- gas-phase reaction AlCl2(O2CH) → AlHCl2 + CO2: transition-state theory on ωB97M(2)//PBE0-D3(BJ) (remark: not checked against measurements) log10 of the high-pressure-limit rate constant in s⁻¹ at 200 °C -7.4, log10 of the high-pressure-limit rate constant in s⁻¹ at 300 °C -3.7, log10 of the high-pressure-limit rate constant in s⁻¹ at 400 °C -1.1
- amorphous InGaZnO$_4$ (a-InGaZnO$_4$), O atom (bonded to 3 In; 3.03 Å from the defect) at an O vacancy holding one H (charge -1; as H on metal; the missing O was bonded to 3 In and 1 Ga; nearest metals In at 2.1 Å, In at 2.3 Å, Ga at 2.4 Å, In at 2.6 Å and Ga at 3.7 Å): HSE06 on r2SCAN geometries (remark: such values missed their lab check; a learned potential made the glass; metals trap two of the electrons, and in HSE06 such forms are almost never as stable as charge +1) ¹⁷O NMR quadrupolar coupling parameter C_Q 4.66 MHz
- α-cristobalite SiO$_2$(101) surface with 4.9 single silanol groups/nm², reaction O-AlMe2* + NH2 → O-AlMe(CH2)* + NH3 (hydrogen abstraction by a radical; following O-H* + AlMe3 → O-AlMe2* + CH4; the grafted Al is bonded to one O and one OH of the surface), lateral cell size 1.63 nm²: transition-state theory on r2SCAN+rVV10 (remark: not checked against measurements; depends by tenths of an eV on whether the radical is hydrogen-bonded; depends on whether the radical takes a hydrogen bond) log10 of the gas-surface reaction rate per available site (s⁻¹) at a reactant partial pressure of 1 Torr and 100 °C 4.9, log10 of the gas-surface reaction rate per available site (s⁻¹) at a reactant partial pressure of 1 Torr and 200 °C 4.4, log10 of the gas-surface reaction rate per available site (s⁻¹) at a reactant partial pressure of 1 Torr and 300 °C 4.1, log10 of the gas-surface reaction rate per available site (s⁻¹) at a reactant partial pressure of 1 Torr and 400 °C 3.9, lg(k/s⁻¹) for passage over the barrier from the adsorbed state at 100 °C 10.7, lg(k/s⁻¹) for passage over the barrier from the adsorbed state at 200 °C 10.9
- Al$_3$Sc (scandium trialuminide) (Pm$\bar{3}$m), randomly distributed H interstitials, 2.9 per 100 host lattice sites, initially placed at the site picked by a machine-learned interatomic potential, static ions, orientationally averaged: r2SCAN + Kubo-Greenwood on PBEsol geometries (remark: not checked against measurements; the interstitials may not be on their most stable site; another site could change it twofold or more) ρ$_0$ 10.6 μΩ cm, ρ$_{res}$/c (c = defect concentration) 3.7 μΩ cm per % of sites
- dissociative ionization of gaseous GeCl(NH$_2$) into Ge(NH$_2$) + Cl⁺ + 2 e⁻ by electron impact: r2SCAN-D4//ωB97X-D3(BJ) (remark: not checked against measurements) E$_{th}$ (thermochemical, 0 K) 17.23 eV
- bare m-HfO$_2$(001) surface, surface Hf atom (bonded to 6 O, and to O of the adsorbate; 1.1 Å below the adsorbate-free surface's top heavy atom) beside intact adsorbed acetylacetone (enol), surface coverage 0.95 nm⁻²: HSE06 ΔSCF on r2SCAN+rVV10 geometries (remark: its lab check passed, but had no case like this; the surface is metastable, as it has a lower form; its calibration, in a metal, may not carry over; at best metastable, as a reacted form is lower; a bond of the surface opens; less sure for a transition metal in a compound) Hf 4f7/2 BE (vs. E$_{vac}$ of the adsorbate-free surface, one-point calibration to experiment) 22.26 eV
- a 5-atom Au cluster on Mo(110), unreacted with the surface: RPBE (remark: the same calculation in r2SCAN+rVV10 missed its lab check) energy of the heaped or upright form less the flat-lying form 0.84 eV
- diamond-cubic Ge (Fd-3m), B migration by the interstitial mechanism, path: the lowest for long-range travel, charge +1: DFT (r2SCAN) (remark: a rival form or path lies close; this method missed its lab check) lowest principal value of the migration dipole tensor, P$_{saddle}$ − ⟨P$_{ground}$⟩ with the ground state averaged over its orientations (positive when it dilates the lattice) -2.1 eV, second-largest eigenvalue of the migration dipole tensor P$_{sad}$ − ⟨P$_{gs}$⟩, ground state averaged over its orientations, positive sign for dilation -2.1 eV, largest principal value of the saddle-point elastic dipole tensor relative to the orientationally averaged ground-state dipole tensor (positive for lattice expansion) 1.8 eV
- interstitial H in non-crystalline In-Zn oxide of metal ratio In:Zn = 2:1, N = 168 atoms, sample 6: r2SCAN + transition-state theory (remark: a learned potential made the glass; the activation energy is too high, to judge by measurements) log10 D (cm²/s) at 100 °C, q = +1 -15.3, log10 D (cm²/s) at 200 °C, q = +1 -12.4, log10 D (cm²/s) at 300 °C, q = +1 -10.6, log10 D (cm²/s) at 400 °C, q = +1 -9.3
- Cd–Bi pair (neutral atoms, isolated), vs. E$_{cm}$, classical scattering on the repulsive part of V(r), lowest state found: scalar-relativistic r2SCAN (remark: not checked against measurements) transport cross-section σ$_{tr}$ at E = 100 eV 5.89 Å², transport cross-section σ$_{tr}$ at E = 300 eV 3.91 Å², transport cross-section σ$_{tr}$ at E = 1000 eV 2.26 Å², transport cross-section σ$_{tr}$ at E = 3000 eV 1.27 Å²
- amorphous 1:3:6 indium-gallium-zinc oxide, O atom (neighbours Zn at 1.88 Å (which has 3 O), Zn at 1.97 Å (4 O), Zn at 1.99 Å (4 O), In at 2.25 Å (6 O); 3.62 Å from the defect) at an O vacancy holding one H (charge -1; as H on metal; the missing O was bonded to 1 In and 2 Zn; nearest metals Zn at 1.8 Å, In at 2.1 Å, Zn at 2.8 Å, Zn at 2.8 Å and Zn at 3.0 Å): DFT (r2SCAN) (remark: not checked against measurements; a learned potential made the glass; it may ionize in a larger cell; metals trap two of the electrons, and in HSE06 such forms are almost never as stable as charge +1; without the cell's charged background, about 0.2 eV higher per unit of positive charge; with the core hole its sign may differ) ΔE$_B$(O 1s, initial state) with respect to the pristine-film O average -0.36 eV, initial-state oxygen 1s core-electron binding energy minus that of the same atom without the defect -0.55 eV
- β-silicon nitride (P6$_3$/m), C$_{N}$–C$_{Si}$ pair, charge +2, spin 1/2, on the N site with 3 Si at a mean 1.73 Å, about Cs symmetry, nucleus: C with 2 N at 1.36 Å and 1 C at 1.47 Å, part of the defect, 1.47 Å from the atom with the most spin: DD-PBE0 on HSE06 geometries isotropic ¹³C hyperfine coupling constant -34.4 MHz, axial component b of the carbon-13 hyperfine tensor (A∥ = a + 2b) -1.63 MHz, Voronoi atomic spin population ρ -0.001 electrons
- gas-phase reaction Zr(NEtMe)(OMe)3 → Zr(NHMe)(OMe)3 + C2H4: r2SCAN-D4//PBE0-D3(BJ) (remark: not checked against measurements) one-step activation enthalpy at 298 K 267.8 kJ/mol
- 4H-silicon carbide, Ti$_{i}$, spin-polarized, total moment 1 μB at charge state +3 and 2 μB at charge state +2: hybrid DFT (HSE06) (remark: such energies were too low in their lab check) vertical photoluminescence energy for electron capture at charge +3 1.95 eV, vertical photoionisation energy for electron release from charge state +2 2.77 eV, vertical emission energy for radiative capture of a hole by the defect in charge state +2 0.37 eV, vertical excitation energy from the VBM to the defect level, initial charge state +3 1.19 eV
- amorphous In-Ga-Zn oxide (In:Ga:Zn = 4:1:1), O atom (bonded to 2 In and 1 Ga; 1.84 Å from the defect) at an O vacancy holding two H (charge +2; as one H on metal and a hydroxyl; the missing O was bonded to 3 In and 1 Ga; nearest metals In at 2.2 Å, In at 2.2 Å, In at 2.3 Å, Ga at 2.4 Å and In at 3.1 Å): DFT (r2SCAN) (remark: such values missed their lab check; a learned potential made the glass) ¹⁷O NMR quadrupolar coupling parameter C_Q 3.93 MHz, quadrupole asymmetry parameter η 0.63
- a-MoO$_3$ with 4.1 OH/nm² (Mo native oxide model), reaction O-H* + MoOF4 → O-MoF4(OH)*, slab cell with a surface area of 1.46 nm²: rev-vdW-DF2//r2SCAN+rVV10 (remark: r2SCAN+rVV10 missed its lab check on barriers; from a constrained structure, not a true saddle; one patch of a glass that a learned potential made) activation barrier from the adsorbed state 0.88 eV, E$_{TS}$ − E(separated reactants) 0.04 eV
- beta-Ga2O3 (C2/m), interstitial Pt, in the growth that favours it most, with chemical potentials relative to the elements of 0 eV for Pt: r2SCAN with HSE06 band edges (remark: a lower state may be missing; not checked against measurements) defect formation energy of the +2 charge state for E$_F$ at the valence band edge 0.04 eV, defect formation energy of the +1 charge state for E$_F$ at the valence band edge 2.53 eV, defect formation energy of the 0 charge state for E$_F$ at the valence band edge 4.87 eV, formation energy for E$_F$ in the middle of the band gap 4.23 eV
- amorphous In-Zn-O with In:Zn = 1:1, O atom (neighbours Zn at 1.97 Å (which has 3 O), In at 2.12 Å (5 O), In at 2.23 Å (5 O), In at 2.27 Å (6 O); 2.7 Å from the defect) at an O vacancy (charge +2; the missing O was bonded to 2 In and 2 Zn; nearest metals Zn at 2.3 Å, In at 2.5 Å, In at 2.7 Å, Zn at 3.1 Å and Zn at 3.2 Å): DFT (r2SCAN) (remark: not checked against measurements; a learned potential made the glass; without the cell's charged background, about 0.2 eV higher per unit of positive charge; with the core hole its sign may differ) ΔE$_B$(O 1s, initial state) with respect to the pristine-film O average 0.47 eV, initial-state oxygen 1s core-electron binding energy minus that of the same atom without the defect 0.47 eV
- ZnO (space group P63mc) doped with 1.2×10²¹ cm⁻³ Ga (2.78% of the Zn sublattice), neutral dopants arranged periodically, fixed undoped r2SCAN cell, without spin-orbit interaction: LAK on r2SCAN geometries (remark: the same calculation in HSE06 missed its lab check) Moss–Burstein shift from rigid-band filling of the pure host to the same electron concentration 1.319 eV, optical mass for the same number of electrons added to the frozen bands of the undoped host 0.469 m_e, unscreened plasma energy E$_p$ for an equal density of conduction electrons in the frozen band structure of the undoped crystal 1.86 eV
- an intermediate of the gas-phase ligand exchange ZrF4 + Al(C2H5)3 → Zr(C2H5)F3 + Al(C2H5)2F, singlet, with both the old and the new bonds: ωB97X-D3(BJ) interatomic distance R(Zr-F) for the bond cleaved during the reaction 2.19 angstrom, bond order (Mayer) of the Zr–F bond broken on going from reactants to products 0.34, interatomic distance R(Al-C) for the bond cleaved during the reaction 2.03 angstrom, bond order (Mayer) of the Al–C bond broken on going from reactants to products 0.73, distance between the Zr and C atoms that become bonded in the reaction 2.60 angstrom, Zr-C Mayer bond order (bond formed by the reaction) 0.35
- clean TiN(100) slab, F atom (bonded to Ti of the surface) of reacted hexafluorobutadiene (split into C4F5 (on Ti) and F (on Ti)), surface coverage 0.86 nm⁻²: r2SCAN on r2SCAN+rVV10 geometries (remark: other products may be lower) Q$_{Bader}$ of F (ground state) -0.68 e, net Bader charge of the core-ionized fluorine atom, core-hole charge included 0.00 e, screening electrons gained by the adsorbate with the core hole (Bader count, which overstates charge transfer) 0.39
- anosovite-type tantalum(V) nitride, La$_{Ta}$, 8f Wyckoff site, 6 N neighbours, mean distance 2.09 Å: DD-RSH-CAM nearest-neighbour La–N distance, charge state +4 2.18 angstrom, lanthanum displacement from the lattice site in the +4 charge state 1.74 angstrom, nearest-neighbour La–N distance, charge state 0 2.34 angstrom, lanthanum displacement from the lattice site in the 0 charge state 0.52 angstrom, nearest-neighbour La–N distance, charge state -2 2.19 angstrom, lanthanum displacement from the lattice site in the -2 charge state 0.28 angstrom
- reaction [VF$_5$(H$_2$O)]²⁻ + F⁻ ⇌ [VF$_6$]³⁻ + H$_2$O in aqueous solution: ωB97M-V/C-PCM//B3LYP-D4 with no outer waters (remark: the same calculation in ωB97M-V/SMD missed its lab check) log stability constant (log₁₀ K) at 25 °C 5.2
- the reaction MoO2Br2* + SiI3* → MoO2Br* + SiBrI3* on Si-terminated tetragonal MoSi2(112): optB88-vdW//rev-vdW-DF2 (remark: this method puts whole depositions too far uphill; the surface itself rearranges) reaction energy E$_{rxn}$, non-interacting separate adsorbates 0.58 eV
- CoSi$_2$(111) (bare, Si-Co-Si termination), surface Si atom (bonded to 3 Co and 2 Si, and to N of the adsorbate; 0.1 Å above the adsorbate-free surface's top heavy atom) beside reacted SiH3(NMe2) (split into C2H8NSi (on Co and Si) and H (on Co and Si)), surface coverage 0.91 nm⁻²: r2SCAN ΔSCF on r2SCAN+rVV10 geometries (remark: its lab check passed, but had no case like this; other products may be lower) Fermi-referenced Si 2p3/2 XPS binding energy calibrated to a single measured peak 99.54 eV, ΔBE(Si 2p3/2) vs. the substrate peak 0.15 eV, initial-state term of ΔE$_B$(Si 2p3/2) relative to the substrate line 0.15 eV, ΔBE_final(Si 2p3/2) vs. substrate peak 0.00 eV
- O-deficient, Ca-doped monoclinic HfO$_2$ (P21/c), 3.12% of cation sites holding Ca and 1.56% of O sites empty for charge neutrality, on a (111) polar-phase template at +3% epitaxial strain, in its own energetically favored orientation, one Hf$_{31}$CaO$_{63}$ quasirandom configuration: DFT (r2SCAN) (remark: not checked against measurements) energy relative to the polar o-phase (Pca2_1) film -50.6 meV per formula unit
- polar orthorhombic (Pca21) Hf0.5Zr0.5O2 with Nb on 12.5% of the cation sites and compensating vacancies on 3.12% of the cation sites, stress-free, one quasi-random Zr14Hf13Nb4O64 cell: DFT (LDA) (remark: not checked against measurements) B$_{VRH}$ 210 GPa, Hill average of the shear modulus, μ$_H$ 106 GPa
- gas-phase reaction Al(CH3CH(CH3)O)(CH3)2 + HOSiH2OSiH2OH → Al(OSiH2OSiH2OH)(CH3CH(CH3)O)(CH3) + CH4, second reactant: a molecular model of a pair of neighbouring silanols; surface modeled: silica: transition-state theory with Eckart tunneling on r2SCAN-D4//ωB97X-D3(BJ) (remark: not checked against measurements; a proton relay through the neighboring OH wasn't searched, and can be far lower; overstated, as the saddle lies below the reactants) log10 rate constant (cm3 molecule-1 s-1, 100 °C, high-P limit) -9.5, log10 rate constant (cm3 molecule-1 s-1, 200 °C, high-P limit) -10.2, log10 rate constant (cm3 molecule-1 s-1, 300 °C, high-P limit) -11.4, log10 rate constant (cm3 molecule-1 s-1, 400 °C, high-P limit) -12.3
- silicon dangling bond with two Si neighbors and one O neighbor, near the interface between Si(001) and SiO$_2$, 1.3 Å from interface 1 on the Si side: TASK (remark: one site in one model; shallow levels aren't counted) stable charge state q for E$_F$ = E$_V$ (Si) 0.00 e, equilibrium charge state at E$_F$ = E$_C$ in Si -1 e
- gas-phase dissociative ionization e⁻ + Y(MeCp) → Y + MeCp⁺ + 2 e⁻: PBE0-D3(BJ)//ωB97X-D3(BJ) (remark: not checked against measurements; a ground state's spin is unsure; an atom's spin-orbit lowering may be too small) E$_{th}$ (thermochemical, 0 K) 11.79 eV
- non-crystalline Al$_2$O$_3$ with 7.2 surface OH groups per square nanometer, MoO2Cl2 adsorbed on a full inhibitor layer of 2,2,6,6-tetramethyl-3,5-heptanedione (enol) (bound by Hthd + OH* → C11H19O2* + H2O; 1.8 per nm²), less one molecule per cell,, slab cell with a surface area of 1.11 nm²: transition-state theory on optB88-vdW//r2SCAN+rVV10 (remark: not checked against measurements; one patch of a glass that a learned potential made; the slab has a lower form; with estimated vibrations) Arrhenius desorption activation energy of the intact molecule at 400 °C 1.70 eV, log10 of the molecular desorption rate constant in s⁻¹ at 250 °C 1.3, log10 of the molecular desorption rate constant in s⁻¹ at 400 °C 4.9, log10 of the molecular desorption rate constant in s⁻¹ at 550 °C 7.2
- amorphous Ga-Zn-O with Ga:Zn = 5:1, O atom (bonded to 2 Ga and 2 Zn; 3.19 Å from the defect) at interstitial H (charge +1; as a hydroxyl; nearest metals Zn at 2.4 Å, Ga at 2.6 Å, Ga at 2.6 Å, Zn at 2.8 Å and Zn at 2.8 Å): HSE06 on r2SCAN geometries (remark: such values missed their lab check; a learned potential made the glass) ¹⁷O NMR quadrupolar coupling parameter C_Q 3.67 MHz